r2SCAN+rVV10 gives a w-Al0.67Sc0.33N(0001) capacitor (Mo(110) electrodes, shorted, V = 0) (8 cation planes thick, ordered alloy with zigzag chains of the rarer cation, bcc Mo strained to fit the film, abrupt single-domain model, polarized from bottom to top, with one N moved from the film's outermost layer into the electrode at the top interface, one per 83 Å², neutral cell, planes counted from the interface that the polarization points away from) (remark: not checked against measurements) an out-of-plane polar displacement of cations relative to anions in cation layer 7 of 0.51 Å and an out-of-plane polar displacement of cations relative to anions in cation layer 8 of 0.60 Å.